Computed values

[HSE06 on r2SCAN geometries] amorphous InGaZnO4 of low density (5.24 g/cm³), Zn atom (bonded to 4 O; 3.09 Å from the defect) at an O vacancy holding one H (charge +1; as H on metal; the missing O was bonded to 2 Ga and 1 Zn; nearest metals Ga at 1.8 Å, Zn at 2.0 Å, Ga at 2.7 Å, Zn at 3.1 Å and Zn at 3.6 Å) (remark: such values missed their lab check; a learned potential made the glass): quadrupole coupling C_Q of ⁶⁷Zn = 40.0 MHz